Calculations on CuSnTi₂ [P4/mmm] with PBEsol yield a formation energy of -0.29 eV atom⁻¹.
Calculations on Cu₂LaPt [R3m] with PBEsol (remark: without LO-TO splitting) yield a highest Γ-point phonon frequency of 230 cm^-1.
With AM05, we obtain for Mg₃Se₅TeZn₃ [P3m1] (remark: doubtful: it includes the strain energy of another functional's geometry) a formation energy of -0.87 eV atom⁻¹.
With HSE06, we obtain for Ca2Mg2AsTe2Cl [Imm2] a calculated electronic band gap of 2.06 eV.
With LDA (VWN), we obtain for L12 MnNi3 [Pm-3m] (+1% uniaxial strain along [110]) a DOS near E_F (about ±0.2 eV) of 1.286 states/eV per atom, an average electron speed at the Fermi level of 2.172 10⁵ m/s, an electron spin polarization in an energy window around E_F of 14.93 % and a maximum spin magnetic moment on a single atom of 2.975 μ_B. When unstrained MnNi3 (Pm-3m) is measured, the ordered moment is 3.15 μB (for Mn, atomically ordered alloy, approximate value).
Calculations on fluorite-type In₂Pt (+2.4% biaxial strain in the (111) plane) with r²SCAN yield a calculated electronic band gap of 0.00 eV.
With GW (G0W0@r²SCAN), we obtain for Ge2MgSe2Te [Immm] a calculated electronic band gap of 0.42 eV.
With vdW-DF, we obtain for LaInTe2 [R3m] (+1% uniaxial strain along [11-20]) an energy relative to the unstrained structure of 0.437 meV/atom and a uniaxial stress σ (positive in tension) of 0.295 GPa.
Calculations on Bi₂GeSe₅Sn [R3m] with LDA yield a lowest ω_opt(Γ) (< 0 if imaginary) of 27.51 cm^-1.
Calculations on Cd₆SeTe₅ [Cm] (+2.25% biaxial strain in the (010) plane, other dimensions held) with bond-order (force field) yield an energy relative to the unstrained structure of 8.896 meV/atom and an avg. in-plane stress (+ = tension) of 1.845 GPa.
Calculations on Ta₂O₅ (tantalum(V) oxide) [Pmmn] (+2% uniaxial strain along [001]) with r²SCAN yield a highest zone-center phonon frequency of the computed cell of 1002 cm^-1, an energy relative to the unstrained structure of 4.954 meV/atom and a uniaxial stress σ (positive in tension) of 5.344 GPa.
With QSGW, we obtain for MgCN₂ (magnesium cyanamide) [P6₃/mmc] (+2.25% shear strain between [1-100] and [0001]) a calculated E_g^dir of 7.073 eV.
With r²SCAN, we obtain for YZnGa [P63mc] (at 4 GPa) a change in cell volume of -4.461 %.
Calculations on Cu₂IrTa [I4/mmm] with PET-MAD-S 1.6 (machine-learned potential) yield a formation energy of -0.20 eV atom⁻¹.
Calculations on Ba₃Nb₂O₉Sr [P3̄m1] (+1.2% biaxial strain in the (0001) plane) with PBEsol (remark: without LO-TO splitting) yield a highest Γ-point phonon frequency of 814 cm^-1.
Calculations on O₁₂PbSn₇ [P1] with r²SCAN+rVV10 yield a m_h* (harmonic average over directions) of 1.229 m0 and a Pb₂O₃–Sn₂O₃ mixing energy (P21/c endmembers as reference) of 68.55 meV/atom.